Computed values

| Formula | Space group | System | Method | Remark | Result |
|---|---|---|---|---|---|
| Al2SiS | I-42d | +2% uniaxial strain along [100] | DFT-PBEsol | - | strain energy 1.462 meV atom⁻¹; stress along the uniaxial loading direction (positive for tension) 1.156 GPa |
| Ta2TiSi2C5 | P3m1, No. 156 | (11-20) biaxial strain, ε∥ = -4.5%, ε⊥ = 0 | PET-OMAD-S (machine-learned potential) | - | strain energy 80.08 meV atom⁻¹; mean biaxial stress (tension positive) -25.16 GPa |
| CuInSSe | I212121, No. 24 | -2.25% uniaxial strain parallel to [001] | r2SCAN+SOC | - | strain energy 1.523 meV atom⁻¹; stress along the uniaxial loading direction (positive for tension) -0.922 GPa |
| SiGe7 | P-4m2, No. 115 | -3% uniaxial strain parallel to [110] | PET-OMAD-S (machine-learned potential) | - | strain energy 4.777 meV atom⁻¹; stress along the uniaxial loading direction (positive for tension) -2.225 GPa |
| TiMo3S2Se6 | P3m1, No. 156 | (0001) plane strained biaxially by -1.5% | GFN1-xTB (tight binding) | doubtful: it relaxed to a cell whose proportions differ from the given one's by over 8% | strain energy 4.126 meV atom⁻¹; mean biaxial stress (tension positive) -2.389 GPa |
| MgCuO2 | Cmme | -1.5% uniaxial strain along [010] | SevenNet-0 (machine-learned potential) | - | strain energy 1.310 meV atom⁻¹; stress along the uniaxial loading direction (positive for tension) -2.956 GPa |
| CdAlSiN3 | P21, No. 4 | (100) plane strained biaxially by -3% | SevenNet-0 (machine-learned potential) | - | strain energy 21.53 meV atom⁻¹; mean biaxial stress (tension positive) -9.943 GPa |
| Mg2Al2S3Te2 | P-3m1, No. 164 | (0001) plane strained biaxially by -1.6% | r2SCAN+D3(BJ) | - | strain energy 4.715 meV atom⁻¹; mean biaxial stress (tension positive) -2.036 GPa |